Task: estimate the r²SCAN+rVV10 result for InSn8 (Ima2) (no spin).
Answer: ρ 5.19 g cm⁻³ and cohesive energy per atom 3.30 eV atom⁻¹

Task: estimate the DFT (r2SCAN) result for Sr6PtAs (No. 148).
Answer: ρ 3.70 g cm⁻³, energy relative to the most stable decomposition products 82 meV/atom, cohesive energy per atom 3.05 eV atom⁻¹ and density of states at the Fermi energy 0.47 per eV per atom

Task: estimate the DFT (r2SCAN) result for ScZnAl (No. 74).
Answer: ρ 4.42 g cm⁻³, cohesive energy per atom 3.50 eV atom⁻¹ and density of states at the Fermi energy 0.73 per eV per atom

Task: estimate the DFT (r2SCAN) result for hafnium trihydride (No. 223).
Answer: ρ 11.04 g cm⁻³, energy relative to the most stable decomposition products 86 meV/atom and density of states at the Fermi energy 0.18 per eV per atom